[HSE12s] Ag2SiS3(100) [Cmc2_1], d_slab = 11.4 Å: theoretical energy gap = 2.99 eV
[HSE] MgZrZn2 [P4/mmm]: theoretical energy gap = 0.00 eV
[GGA-PBEsol] Ti3WO8 [P2]: atomic volume = 10.5 A^3/atom
[SG4] ZrCoSi [Pnma], (010) surface, 7.6 Å film (remark: doubtful: it includes the strain energy of another functional's geometry): surface energy = 2.77 J m-2
[HSE] CsZnAs(010) [C2/m], d_slab = 10.4 Å: theoretical energy gap = 1.60 eV
[r²SCAN+D3(BJ)-ATM] Au3Sn2Sb(010) [C2/c], d_slab = 8.5 Å (remark: doubtful: it includes the strain energy of another functional's geometry): surface energy = 0.81 J m-2
[GGA-PBEsol] NbPtGe [P2_1/m]: average DOS within approximately ±0.4 eV of the Fermi level = 0.636 states/eV per atom, arithmetic mean of the Voigt and Reuss shear moduli = 75.73 GPa, VRH-averaged elastic modulus E = 203.2 GPa, isotropic Poisson ratio (VRH) = 0.342, isotropic aggregate V_P = 4.995 km s⁻¹, polycrystalline shear wave velocity = 2.447 km s⁻¹
[r²SCAN] BaLaNi2As2(11-20) [P-3m1], d_slab = 6.2 Å: mean nearest-neighbour distance = 2.587 angstrom, slab thickness between the outermost nuclei = 4.617 angstrom, minimum interatomic distance = 2.298 angstrom
[r²SCAN+D3(BJ)] BiTe2Br4 [P-1], Se substitutional on Te (site 2 of 2), 1/8 substitution: lattice constant a = 7.258 angstrom, lattice constant b = 7.605 angstrom, unit-cell parameter c = 9.411 angstrom, mean dopant-site bond length (CN = 2) = 2.520 angstrom, atomic volume change ΔΩ/Ω_0 = 1.725 %
[r²SCAN] ScAl2N3 [P-6m2], neutral N vacancy (next to 3 Al and 2 Sc), 48-site supercell: mean outward relaxation of the nearest neighbours around the defect = 0.013 angstrom, maximum host-atom displacement = 0.080 angstrom
[r²SCAN] Ti3Al(100) [I4/mmm], d_slab = 5.9 Å: work function Φ = 3.81 eV
[HSE] Cs3TeO4F [P-43m], neutral F self-interstitial, 36-atom cell, μ_i = μ_i(pure element): ΔE_f = -1.15 eV
[GGA-PBEsol] Ba5AuAg4 [P4/mmm]: theoretical energy gap = 0.00 eV
[r²SCAN] Sc2Au3Ag(110) [P4mm], d_slab = 5.0 Å: average DOS within approximately ±0.2 eV of the Fermi level = 0.809 states/eV per atom
[r²SCAN+D3(BJ)] Sn3S3Se2Te [P1], Sb substituting for Te, 1 in 4: lattice constant a = 3.767 angstrom, lattice constant b = 6.356 angstrom, unit-cell parameter c = 10.08 angstrom, mean dopant-site bond length (CN = 3) = 2.758 angstrom, atomic volume change ΔΩ/Ω_0 = 1.951 %
[SevenNet-l3i5 (machine-learned potential)] LaYRuCu [F-43m]: E_f = -0.23 eV/atom
[HSE] VCl2I [Cmcm] (remark: doubtful): theoretical energy gap = 1.36 eV
[r²SCAN] YAuSi [P6_3mc]: average DOS within approximately ±0.2 eV of the Fermi level = 0.390 states/eV per atom
[r²SCAN+rVV10] Ca2PtPd3Al4 [P-4m2], neutral Pt vacancy, 40-site supercell: average DOS within approximately ±0.4 eV of the Fermi level = 0.423 states/eV per atom
[r²SCAN] PdNiGe [P4/nmm], As substituting for Ni, 1 in 8: substitution energy E_sub = 3.38 eV
[r²SCAN] stannite Cu2CdSnSe4 [I-42m], Ge substituting for Sn, 1 in 4: lattice constant a = 5.836 angstrom, unit-cell parameter c = 11.37 angstrom, mean dopant-site bond length (CN = 4) = 2.426 angstrom, atomic volume change ΔΩ/Ω_0 = -1.492 %
[AM05] NiCu11Sn4 [Pmm2], neutral interstitial C, 32-site supercell: average DOS within approximately ±0.4 eV of the Fermi level = 0.274 states/eV per atom
[HSE] Pt2Ni8Ga [C2/m]: average DOS within approximately ±0.4 eV of the Fermi level = 0.342 states/eV per atom, near-E_F spin polarization = -30.04 %, largest local magnetic moment (spin contribution) = 1.089 μB
[HSEsol] ZrRuPdGa [I-4m2], (100) surface, 4.2 Å film (remark: doubtful: it includes the strain energy of another functional's geometry): surface energy = 1.93 J m-2